| Formula | Space group | Theory | Result |
|---|---|---|---|
| SrAgGe2 | Pnma | r²SCAN | unscreened Drude plasma frequency ħω_p 3.16 eV; smallest eigenvalue of the unscreened plasma frequency tensor 1.87 eV; lowest bulk plasmon energy 12.94 eV; solar absorptance of an opaque sample 54 %; light transmittance τv of a 10 nm layer 32 %; spectral width of the indefinite-permittivity range 0.14 eV |
| Cu2 Ga1 O4 Ru1 | #164 | r²SCAN | mean Bader atomic volume of copper 14.3 Å^3; mean Bader atomic volume of gallium 7.0 Å^3; mean Bader atomic volume of ruthenium 11.3 Å^3; mean Bader atomic volume of oxygen 10.6 Å^3 |